harmonic transition-state theory on r2SCAN+rVV10//rev-vdW-DF2 run on the reaction Ni(tmeda)Cl2* → NiCl2* + tmeda* on Al/Ni-terminated NiAl(110) precovered with 5.5 C2H5 per nm², 1.64 nm² cell, tmeda: tetramethylethylenediamine (remark: the same calculation in rev-vdW-DF2 missed its lab check on clean surfaces' barriers; the layer has a lower arrangement that the search missed; the search may have missed a lower arrangement of the layer; DFT didn't follow the whole path; may be too fast, as any rise to the separated fragments isn't counted; may be bound too weakly, as this method favours another spin) finished: log10 of the rate constant of the forward reaction in s⁻¹ at 200 °C = 5.8, log10 of the rate constant of the forward reaction in s⁻¹ at 300 °C = 7.2, log10 of the rate constant of the forward reaction in s⁻¹ at 400 °C = 8.1
hybrid DFT (HSE06) run on H interstitial in amorphous In-Sn-O (In:Sn = 5:1) (remark: a learned potential made the glass; not checked against measurements; in r2SCAN it would probably ionise first at most sites; a larger cell would probably lower r2SCAN's barrier at some sites) finished: site-to-site variation (standard deviation) of the lowest single-step migration energy, H moving among metals at charge -1 = 0.47 eV
harmonic transition-state theory on r2SCAN+rVV10//rev-vdW-DF2 run on the reaction HI* → H* + I* on Ir(111) precovered with 7.8 Cl per nm², 1.03 nm² cell (remark: the same calculation in rev-vdW-DF2 missed its lab check on clean surfaces' barriers; the layer rearranges into a higher form than its reference, and a lower one may exist; the search may have missed a lower arrangement of the layer) finished: log10 of the rate constant of the forward reaction in s⁻¹ at 200 °C = 10.1, log10 of the rate constant of the forward reaction in s⁻¹ at 300 °C = 10.6, log10 of the rate constant of the forward reaction in s⁻¹ at 400 °C = 10.9, log10(k_rev/s⁻¹) at 300 °C, per site at unit coverages = 4.2
rev-vdW-DF2//r2SCAN+rVV10 run on cubic-phase TaN (100) surface, bare before adsorption, with 10.4 × 10¹⁴ O atoms/cm² adsorbed, reaction 1/2 O2(g) → O(surface), surface unit cell of 0.77 nm² (remark: not checked against measurements; a lower structure may exist; a rebuilt layer, which a real surface needn't reach; r2SCAN+rVV10's magnetism here may be an artefact; the slab may be too thin; the starting surface has a lower form) finished: mean energy change of the reaction on going from zero to this coverage = -4.21 eV, average reaction energy from 7.8 per nm² to this coverage = -4.47 eV
RPBE//rev-vdW-DF2 run on MoSi₂(110) surface step SiClI(a) → SiCl(a) + I(a) (tetragonal phase, Mo/Si-terminated) (remark: no saddle, as the path falls straight to the products) finished: E_a along the proposed path (from the adsorbed reactant) = 0.19 eV
r2SCAN on HSE06 geometries run on α-quartz SiO₂, S_O-As_Si complex, charge 0, spin 1/2, about C1 symmetry, nucleus: Si with 4 O at 1.61 to 1.62 Å, 3.96 Å from the atom with the most spin finished: N↑ − N↓ in the atom's Voronoi cell = 0.003 electrons
RPBE//r2SCAN+rVV10 run on bare amorphous InGaZnO4, etch step (*Br)(*O)2ZnBr → the surface without it + ZnBr2(g) (ZnBr2 leaving; once the site has reacted with 2 HBr), at the Zn that starts bonded to O at 1.92, O at 2.03, Br at 2.33 and Br at 2.63 Å, whose 1.92 Å bond breaks, whose 2.03 Å bond breaks, 1.16 nm² cell (remark: not checked against measurements; a higher saddle may lie on the way; it's only for a move to another site; one patch of a glass that a learned potential made; other bonds change too; the saddle covers only part of the step; the saddle may be that of another motion) finished: reaction barrier height = 0.60 eV, backward barrier from the surface-bound products = 0.71 eV, maximum energy increase from any state to any later state along the reaction path, counting desorption = 0.60 eV
LC-ωPBE-D3(BJ)/SMD//B3LYP-D4 run on edge-site Si(OH)₂-Si bond of a Si10 cluster model of H-terminated Si(100), oxidized in water by a H₂O₂ + HF mixture, 3 extra waters included explicitly, relative to the preassociated etchant at 1 M, multistep oxidation path (remark: this method missed its lab check) finished: ΔG‡ at 25 °C (maximum rise in G from the reactants or any prior minimum) = 102.5 kJ/mol, log10(k_Eyring/s⁻¹) per bond at 25 °C with 1 mol/L pre-associated etchant = -5.2
HSE06 on r2SCAN geometries run on amorphous In-Ga oxide (In:Ga = 1:2), In atom (neighbours O at 2.06, 2.12, 2.13 and 2.31 Å; nearest metal Ga at 3.11 Å; 2.02 Å from the defect) with the most spin in its sphere at an O vacancy (charge +1; the missing O was bonded to 1 In and 2 Ga; nearest metals Ga at 2.0 Å, In at 2.0 Å, Ga at 2.5 Å, Ga at 3.0 Å and Ga at 3.4 Å) (remark: not checked against measurements; a learned potential made the glass; this method's Ga and In couplings were 30 to 70% too small in two measured radicals; the isotropic part lacks core polarization; this form is never the stable one in HSE06) finished: a_iso(¹¹⁵In) = 3535 MHz, principal ¹¹⁵In hyperfine coupling constant of least magnitude = 3444 MHz, ¹¹⁵In hyperfine coupling tensor principal component (intermediate in magnitude) = 3450 MHz, principal value of A(¹¹⁵In) with the largest magnitude = 3711 MHz
PBEsol ΔSCF on r2SCAN+rVV10 geometries run on GaN(101̄0) (clean surface), Cl atom (bonded to Si, and to Ga of the surface; Cl-Si 2.48 Å, Cl-surface Ga 2.31 Å) of intact adsorbed Si2Cl6, surface coverage 1.01 nm⁻² (remark: its lab check passed, but had no case like this; partly dissociated, with a bond stretched by over 18%; at best metastable, as a reacted form is lower) finished: BE(Cl 2p3/2) relative to E_vac of the surface prior to adsorption (single-line experimental calibration) = 204.06 eV
rev-vdW-DF2//r2SCAN+rVV10 run on TaCl5 adsorbed on bare bixbyite In2O3(111), coverage 0.56 per nm², intact (remark: not checked against measurements; partly dissociated, with a bond stretched by over 18%; at best metastable, as a reacted form is lower in r2SCAN+rVV10) finished: adsorption energy (negative if bound) = -2.52 eV
RPBE run on Cu [Fm-3m], ordered alloy with Mn on 1 of 16 Cu sites, neutral Cu15Mn cell of symmetry Im-3m, in tension along [110], other stresses relaxed finished: Cauchy stress at 10% tensile strain = 3.67 GPa
DFT (r2SCAN) run on 4H-SiC [P63mc], Ti on Si's site next to interstitial H, 4H polytype, charge +1, on the Si site with 4 C at 1.88 to 1.89 Å (remark: such values missed their lab check) finished: initial-state C 1s core-level binding-energy shift relative to the perfect crystal (single atom 2.0 Å from the defect center, lower value of the 2 inequivalent sites at that distance) = 0.23 eV, initial-state C 1s core-level binding energy shift relative to the pristine crystal for an atom 2.0 Å from the defect center (higher value of 2 inequivalent site types at that distance) = 0.69 eV, ΔE_B(C 1s) relative to the perfect crystal (initial state, mean of 2 atoms 2.1 Å from the defect centre) = 0.19 eV, initial-state chemical shift of the carbon 1s binding energy for one atom 3.1 Å from the centre of the defect, referenced to the perfect lattice = 1.70 eV, ΔE_B(C 1s) relative to the perfect crystal (initial state, mean of 2 atoms 3.5 Å from the defect centre) = 0.35 eV, ΔE_B(C 1s) relative to the perfect crystal (initial state, mean of 2 atoms 6.0 Å from the defect centre) = 0.43 eV
rev-vdW-DF2 run on SiH₂Cl₂ adsorbed on the Si-terminated TaSi₂(101̄2) surface precovered with 11.8 Si atoms/nm², 1.53 nm² surface supercell finished: total net Bader charge summed over the adsorbate atoms = -0.07 e, ΔΦ (after minus before adsorption) = 0.08 eV, highest harmonic wavenumber of the adsorbate = 2210 cm-1
HISS run on complex of one oxygen vacancy and 2 hydrogen atoms near the interface of Si₄O₅N₂ on Si(001), distance from interface 1 into the amorphous Si₄O₅N₂: 4.7 Å (remark: one site in one model; one charge is only metastable; the passivant doesn't stay bonded at the defect; the defect moves or rebonds away from this site; its rebonding leaves an atom further out short of a bond; the same calculation in HSE06 missed its lab check) finished: +4/+3 trap level above the silicon valence band edge = -0.95 eV, +3/+2 trap level above the silicon valence band edge = -0.06 eV
HISS run on substitutional Ge on an Si site near the amorphous SiO₂/amorphous InGaZnO₄ interface, d = 2.4 Å from interface 2 into a-SiO₂, local coordination 4 × O (remark: one site in one model; shallow levels aren't counted) finished: stable charge state q for any E_F in the a-InGaZnO₄ gap = 0.00 e